First-principles data

Q: What does DFT (r2SCAN) give for zinc-doped GaP (F-43m) with a dopant concentration of 3.9×10²⁰ atoms/cm³ (1.56% of the gallium replaced) (neutral dopants arranged periodically, fixed undoped r2SCAN cell, without spin-orbit interaction) (remark: not checked against measurements)?
A: The EV − EF (undoped host with the same number of holes in jellium) is 0.137 eV.

Task: estimate the LAK on r2SCAN+rVV10 geometries result for 2H-MoS2 (P63/mmc) with Sb on 1% of the S sites (3.7×10²⁰ cm⁻³) (bulk layered crystal, periodic array of neutral dopants, at the undoped r2SCAN+rVV10 lattice, no spin-orbit coupling) (remark: not checked against measurements).
Answer: depth of the Fermi level below the VBM 0.221 eV and conduction band minimum relative to the Fermi level 1.259 eV